Calculations on orthorhombic InP3S3Tl4 (Pmm2) with r2SCAN yield an average volume per atom of 28.2 Å^3/atom. With r2SCAN, we obtain for trigonal Al4Ga2N5P (P3m1) an E_f of -1.00 eV atom⁻¹. Calculations on orthorhombic ordered Ba0.5Sr0.5PtO3 (Amm2) with LDA (remark: doubtful) yield a hole eff. mass (directional harmonic avg.) of 1.902 m₀. With PBEsol, we obtain for HfV2Mn (Immm) a DOS within ~0.4 eV of EF of 1.036 states/eV per atom and a highest Γ-point phonon frequency of the simulation cell of 267.1 cm^-1. With PBEsol, we obtain for tetragonal Bi3La4PbZr4 (I4mm) an E_f of -0.58 eV atom⁻¹. With MACE-MPA-0 (machine-learned potential), we obtain for orthorhombic IrNiSi2 (Pmc21) an incompressibility of 178 GPa. When unstrained SrTiO3 (cubic perovskite, Pm-3m) is measured, the band gap is 3.3 eV (indirect, approximate). With HSE06, we obtain for tausonite (strontium titanium oxide) (strained +1.12% in shear between [110] and [001]) a theoretical band-gap energy of 3.28 eV. With PBEsol, we obtain for CrB-type niobium monoboride an E_f of -0.85 eV atom⁻¹.